Calculated properties

- monoclinic Mn₂Fe₅GaN₈ [Cm, #8]: DFT (r2SCAN) highest magnetic moment on any atom 3.18 Bohr magnetons, saturation magnetic polarisation J_s 0.20 T, absolute DOS spin polarization at E_F 98 %
- orthorhombic Cu₇O₃(AsO₄)F₅ [Fdd2, #43]: DFT (r2SCAN) highest magnetic moment on any atom 0.69 Bohr magnetons, saturation magnetic polarisation J_s 0.00 T, lowest energy among non-FM spin configurations, referenced to FM -27 meV per magnetic atom
- monoclinic MgCoTe₃ [P2₁, #4]: r2SCAN+rVV10 (remark: the magnetic order is undecided) highest magnetic moment on any atom 1.33 Bohr magnetons, saturation magnetic polarisation J_s 0.10 T, absolute DOS spin polarization at E_F 97 %, lowest energy among non-FM spin configurations, referenced to FM 0.0 meV per magnetic atom
- Bi2FeO5 [P21]: r2SCAN+U highest magnetic moment on any atom 3.64 Bohr magnetons, saturation magnetic polarisation J_s 0.00 T, lowest energy among non-FM spin configurations, referenced to FM -79 meV per magnetic atom
- orthorhombic CaNi₃Se₄ [Imm2, #44]: DFT (r2SCAN) highest magnetic moment on any atom 1.18 Bohr magnetons, saturation magnetic polarisation J_s 0.00 T, absolute DOS spin polarization at E_F 0.00 %
- tetragonal BaCoO₂ [I4̄2d, #122]: r2SCAN+U highest magnetic moment on any atom 2.45 Bohr magnetons, saturation magnetic polarisation J_s 0.00 T, lowest energy among non-FM spin configurations, referenced to FM -21 meV per magnetic atom
- HgNi6O7 [P-3m1]: r2SCAN+U highest magnetic moment on any atom 1.67 Bohr magnetons, saturation magnetic polarisation J_s 0.00 T, lowest energy among non-FM spin configurations, referenced to FM -88 meV per magnetic atom
- CsFeSe2 [C2/c]: DFT (r2SCAN) highest magnetic moment on any atom 3.51 Bohr magnetons, saturation magnetic polarisation J_s 0.00 T, lowest energy among non-FM spin configurations, referenced to FM -373 meV per magnetic atom
- monoclinic Cr₂SeSI₂ [P2₁/m, #11]: r2SCAN+rVV10 (remark: the magnetic order is undecided) highest magnetic moment on any atom 2.85 Bohr magnetons, saturation magnetic polarisation J_s 0.44 T, lowest energy among non-FM spin configurations, referenced to FM 0.0 meV per magnetic atom
- rhombohedral CuFeSc₂O₅ [R3m, #160]: r2SCAN+U highest magnetic moment on any atom 3.78 Bohr magnetons, saturation magnetic polarisation J_s 0.00 T, lowest energy among non-FM spin configurations, referenced to FM -240 meV per magnetic atom
- orthorhombic V₃(PO₄)₂ [Cmce, #64]: hybrid DFT (HSE06) (remark: the magnetic order is undecided) highest magnetic moment on any atom 2.19 Bohr magnetons, saturation magnetic polarisation J_s 0.00 T, lowest energy among non-FM spin configurations, referenced to FM -216 meV per magnetic atom
- monoclinic NH₄Cu₂F₅·NH₃ [Cc, #9]: r2SCAN+rVV10 highest magnetic moment on any atom 0.76 Bohr magnetons, saturation magnetic polarisation J_s 0.00 T, lowest energy among non-FM spin configurations, referenced to FM -56 meV per magnetic atom